Simulation summary

crystal	symmetry	system	theory	ionization potential [eV]	experiment
rock-salt KF(001) surface	-	13.6 Å thick film	DFT (PBEsol)	6.03	KF (Fm-3m): ionisation energy 10.44 eV (photoelectric threshold)
NaSnN(11-20) surface	P63mc	5.0 Å thick film	DFT-LDA	3.88	-